DFT results

PBE0@PBE gives hafnium zirconate (HfZrO4) in P2_1, no. 4 (biaxially strained by -2.4% in the (001) plane) a computed smallest direct gap of 6.547 eV.